First-principles data

Formula & Space group & Theory & D(E) averaged from about 0.4 eV below to about 0.4 eV above EF [states/eV per atom] & Largest atomic spin magnetic moment [Bohr magnetons] \\
\hline
intermetallic Mn₂Fe₂PdNi₃ & C2/m & GGA-PBEsol & 0.972 & 3.053 \\